Calculated properties

When rhombohedral Fe₂S₃ in R3̄ is calculated with PBEsol+SOC, the net magnetization is 0.35 Bohr magnetons per atom.
When monoclinic Fe₃Pd₂Pt₄Ni₃ in P2/m is calculated with EV93, the net magnetization is 1.19 Bohr magnetons per atom.
When C15 TaCo₂ in Fd3̄m is calculated with PBEsol+SOC, the net magnetization is 0.22 Bohr magnetons per atom.
We ran LDA+U on tetragonal LuFeNO in P4/mmm and found that its net magnetization is 1.00 Bohr magnetons per atom.
When tetragonal NiZrGeAs in P4/nmm (at 8 GPa) is calculated with DFT-LDA, the net magnetization is 0.00 Bohr magnetons per atom.
We ran r²SCAN+D3(BJ) on orthorhombic TiNb₂WSe₈ in Pmm2 (remark: doubtful) and found that its net magnetization is 0.13 Bohr magnetons per atom.
When ScAgCu2F8 in I-4 (+3.6% biaxial strain in the (001) plane, other dimensions held) is calculated with SCAN+rVV10, the net magnetization is 0.17 Bohr magnetons per atom.
We ran SCAN0 on trigonal CrSCl in P3m1 (at 2 GPa) and found that its net magnetization is 1.00 Bohr magnetons per atom.